According to hybrid DFT (HSE06), Ca3Ga2O6 (space group I4/mmm, #139) has a calculated Eg (direct) of 4.171 eV.
At the DFT (r2SCAN) level, PtPd2Tl (space group C2/m) shows a density of electronic states g(E) within roughly 0.4 eV on either side of the Fermi level of 0.767 states/eV per atom and a max. Γ phonon freq. (computed cell) of 175.2 cm⁻¹.
According to HSE12, InAl2As3 (space group Imm2, #44) (biaxially strained by -1.2% in the (001) plane) has a calculated Eg (direct) of 2.230 eV.
According to DFT (PBEsol), HfIr3 (space group Pm-3m, #221) (shear strain of +2.25% between the [001] and [110] directions) has a density of electronic states g(E) within roughly 0.2 eV on either side of the Fermi level of 0.695 states/eV per atom, a mean Fermi velocity ⟨vF⟩ of 5.038 10⁵ m/s, a strain energy per atom of 5.478 meV atom⁻¹ and a shear stress σs of 5.138 GPa.